DFT results

Formula & Symmetry & System & Method & Remark & Result \\
\hline
orthorhombic HfPbGe2O8 & Cmm2 & - & r2SCAN & - & density 8.138 g/cc; nearest-neighbor distance averaged over all atoms 1.931 Å; unit-cell parameter a 6.569 Å; b-axis lattice constant 6.578 Å; unit-cell edge length c 6.223 Å; average distance from the Pb site to its 6 nearest neighbors 2.146 Å \\
orthorhombic Al3BP3As & Pmm2 & - & HSE03+SOC & - & calculated direct band gap 1.084 eV \\
TaCu2Al & Fm-3m & - & LDA & doubtful & N(E) within ~0.2 eV of EF 0.566 states/eV per atom \\
BeCdZnS3 & Cm & - & PBEsol & - & calculated VBM–CBM gap 1.8 eV \\
tetragonal ordered LaOBr0.25Cl0.25I0.5 & I4mm & - & r2SCAN & doubtful: it relaxed to a cell whose proportions differ from the given one's by over 8% & direction-averaged hole mass mh (harmonic mean) 0.794 m0; highest Gamma-point phonon wavenumber of the calculated cell 531.2 1/cm; E_mix (ref. La2O2ClI and La2O2BrI, both P4mm) 2.464 meV/atom \\
hexagonal Sc3CoAl3Si2 & P-62m & - & MACE-MPA-0 (machine-learned potential) & - & C44 97.78 GPa; ν (Hill average) 0.223; polycrystalline longitudinal sound velocity 7.506 km s⁻¹; polycrystalline shear wave velocity 4.482 km s⁻¹; θD from elastic constants 582.3 K \\
orthorhombic Ta2NiIrPt2Zn2 & C222 & -0.8% biaxial strain parallel to (001) & SOGGA & - & average volume per atom 14 Å3/atom \\
In3AlN4 & Cm & - & SCAN0 & - & calculated direct band gap 2.036 eV \\